Simulation summary

5-atom Cu cluster adsorbed on H-passivated Si(100)-2×1, one H bonded to every dimer atom
functional: r2SCAN+rVV10
remark: this method missed its lab check; reactions weren't searched for, so a lower one may exist
energy difference E(surface bonds broken) − E(lowest intact form): -0.70 eV

a 3-atom Ir cluster on α-cristobalite SiO2(101) with 4.9 Si-CH3 per nm²
functional: r2SCAN+rVV10
remark: this method missed its lab check; reactions weren't searched for, so a lower one may exist
energy difference E(surface bonds broken) − E(lowest intact form): -2.09 eV

3-atom Mn cluster on the TiN(111) surface terminated with a monolayer of NH substituting for the next N layer
functional: r2SCAN+rVV10
remark: an idealized termination; this method missed its lab check; reactions weren't searched for, so a lower one may exist
energy difference E(surface bonds broken) − E(lowest intact form): -0.98 eV

a 3-atom Mo cluster on a free monolayer of MoS2, with one top S in 16 missing
functional: r2SCAN+rVV10
remark: this method missed its lab check; reactions weren't searched for, so a lower one may exist
energy difference E(surface bonds broken) − E(lowest intact form): -2.08 eV